Computed values

| Compound | Space group | System | experiment | Method | Calculated E$_{g}$ [eV] |
|---|---|---|---|---|---|
| Pb$_{3}$Cd$_{2}$S$_{3}$Se$_{2}$ | Imm2 | using the Cd$_{2}$Hg$_{3}$S$_{3}$Se$_{2}$ cell parameters | - | r2SCAN | 0.65 |
| GeSi$_{5}$N$_{8}$ | F$\bar{4}$3m | P = 2 GPa | - | evGW0@r2SCAN | 5.18 |
| GaHg$_{2}$AgSe$_{4}$ | I$\bar{4}$2m | - | - | BLYP | 0.00 |
| chalcopyrite silver thiogallate | I$\bar{4}$2d | +2.4% uniaxial deformation along [110] | unstrained AgGaS2 (I-42d): band gap 2.6 eV | DD-r2SCANH | 2.63 |
| CuRb$_{2}$Cs$_{3}$Sb$_{2}$ | R$\bar{3}$m | strained +1.5% in shear between [0001] and [11$\bar{2}$0] | - | HISS | 1.82 |
| Ta2O5 | Pmmn | +1.5% uniaxial strain along [010] | unstrained Ta2O5 (phase not stated): band gap 3.9 eV | HSE06 | 3.80 |
| cristobalite-type PNO | I2$_{1}$2$_{1}$2$_{1}$ | -1.6% uniaxial deformation along [100] | - | r2SCAN | 5.75 |
| InIrTaLi | F$\bar{4}$3m | using the LiTaIrAl cell parameters | - | r2SCAN50 | 3.78 |
| CdZnSi2SbP3 | P1 | at 8 GPa | - | HSE06 | 1.45 |
| AlInHgTe$_{4}$ | I$\bar{4}$ | - | - | PBEsol | 0.76 |
| OsSr$_{2}$H$_{6}$ | Fm$\bar{3}$m | - | - | evGW@r2SCAN | 4.56 |
| hexagonal GaInO$_{3}$ | - | -1.5% uniaxial deformation along [11$\bar{2}$0] | unstrained GaInO3 (β-Ga2O3 type, C2/m): band gap 3.3 eV (approximate) | DD-r2SCANH | 4.39 |